{"formula": "tetragonal LiGaH₄", "sg": "I4₁/a, no. 88", "xc": "G0W0 from r2SCAN (with r2SCAN's spin-orbit coupling added)", "computed lowest direct G₀W₀ quasiparticle gap including SOC [eV]": 6.16, "computed offset of the smallest direct gap above the band gap in G0W0 with SOC [eV]": 0.03}
{"formula": "ilmenite-type CaPbO₃", "xc": "G0W0 from r2SCAN (with r2SCAN's spin-orbit coupling added)", "computed lowest direct G₀W₀ quasiparticle gap including SOC [eV]": 3.34, "computed offset of the smallest direct gap above the band gap in G0W0 with SOC [eV]": 0.23}
{"formula": "GeSiHI", "sg": "P3m1", "xc": "G0W0 from r2SCAN (with r2SCAN's spin-orbit coupling added)", "computed lowest direct G₀W₀ quasiparticle gap including SOC [eV]": 1.89, "computed offset of the smallest direct gap above the band gap in G0W0 with SOC [eV]": 0.00}
{"formula": "monoclinic HgZnCr₂O₈", "sg": "C2/m, no. 12", "xc": "G0W0 from r2SCAN (with r2SCAN's spin-orbit coupling added)", "computed lowest direct G₀W₀ quasiparticle gap including SOC [eV]": 3.40, "computed offset of the smallest direct gap above the band gap in G0W0 with SOC [eV]": 0.12}
{"formula": "cubic ordered Na₁.₇₅Li₀.₂₅O", "sg": "P4̄3m, no. 215", "xc": "G0W0 from r2SCAN", "computed lowest direct G₀W₀ quasiparticle gap including SOC [eV]": 4.86, "computed offset of the smallest direct gap above the band gap in G0W0 with SOC [eV]": 0.00}
{"formula": "SrGa2AsH2", "sg": "P1", "xc": "G0W0 from r2SCAN (with r2SCAN's spin-orbit coupling added)", "computed lowest direct G₀W₀ quasiparticle gap including SOC [eV]": 1.39, "computed offset of the smallest direct gap above the band gap in G0W0 with SOC [eV]": 0.00}
{"formula": "monoclinic Tl₂Se₃Cl₂", "sg": "C2, no. 5", "xc": "G0W0 from r2SCAN (with r2SCAN's spin-orbit coupling added)", "computed lowest direct G₀W₀ quasiparticle gap including SOC [eV]": 3.03, "computed offset of the smallest direct gap above the band gap in G0W0 with SOC [eV]": 0.41}
{"formula": "hexagonal Ca₇H₁₂Cl₂", "sg": "P6̄, no. 174", "xc": "G0W0 from r2SCAN", "computed lowest direct G₀W₀ quasiparticle gap including SOC [eV]": 6.32, "computed offset of the smallest direct gap above the band gap in G0W0 with SOC [eV]": 0.24}
{"formula": "scheelite-type TlReO₄", "xc": "G0W0 from r2SCAN (with r2SCAN's spin-orbit coupling added)", "computed lowest direct G₀W₀ quasiparticle gap including SOC [eV]": 5.04, "computed offset of the smallest direct gap above the band gap in G0W0 with SOC [eV]": 0.06}
{"formula": "Ca(IO3)2", "sg": "P21", "xc": "G0W0 from r2SCAN (with r2SCAN's spin-orbit coupling added)", "computed lowest direct G₀W₀ quasiparticle gap including SOC [eV]": 6.33, "computed offset of the smallest direct gap above the band gap in G0W0 with SOC [eV]": 0.03}
{"formula": "orthorhombic CaBrCl", "sg": "Pca2₁, no. 29", "xc": "G0W0 from r2SCAN (with r2SCAN's spin-orbit coupling added)", "computed lowest direct G₀W₀ quasiparticle gap including SOC [eV]": 7.64, "computed offset of the smallest direct gap above the band gap in G0W0 with SOC [eV]": 0.00}
{"formula": "orthorhombic ZnSiTe₃", "sg": "C222₁, no. 20", "xc": "G0W0 from r2SCAN (with r2SCAN's spin-orbit coupling added)", "computed lowest direct G₀W₀ quasiparticle gap including SOC [eV]": 1.63, "computed offset of the smallest direct gap above the band gap in G0W0 with SOC [eV]": 0.00}
{"formula": "orthorhombic Sr(BrO₃)₂", "sg": "Fdd2, no. 43", "xc": "G0W0 from r2SCAN (with r2SCAN's spin-orbit coupling added)", "computed lowest direct G₀W₀ quasiparticle gap including SOC [eV]": 7.62, "computed offset of the smallest direct gap above the band gap in G0W0 with SOC [eV]": 0.14}
{"formula": "trigonal BaPb₂S₃", "sg": "P3̄m1, no. 164", "xc": "G0W0 from r2SCAN (with r2SCAN's spin-orbit coupling added)", "computed lowest direct G₀W₀ quasiparticle gap including SOC [eV]": 1.59, "computed offset of the smallest direct gap above the band gap in G0W0 with SOC [eV]": 0.00}
{"formula": "monoclinic Mg(IO₃)₂", "sg": "P2₁, no. 4", "xc": "G0W0 from r2SCAN (with r2SCAN's spin-orbit coupling added)", "computed lowest direct G₀W₀ quasiparticle gap including SOC [eV]": 6.04, "computed offset of the smallest direct gap above the band gap in G0W0 with SOC [eV]": 0.08}
{"formula": "BaPb3F12", "sg": "Cm", "xc": "G0W0 from r2SCAN (with r2SCAN's spin-orbit coupling added)", "computed lowest direct G₀W₀ quasiparticle gap including SOC [eV]": 5.07, "computed offset of the smallest direct gap above the band gap in G0W0 with SOC [eV]": 0.05}